Simulation summary

VOCl, S substituting for Cl in a sheet, 25% S
functional: DFT-PBE
electronic DOS in a window of about ±0.4 eV centered on the Fermi energy: 0.643 states/eV per atom
spin polarization ratio near the Fermi energy: 95.14 %
cell spin magnetic moment: 7 Bohr magnetons
largest local magnetic moment (spin contribution): 1.714 Bohr magnetons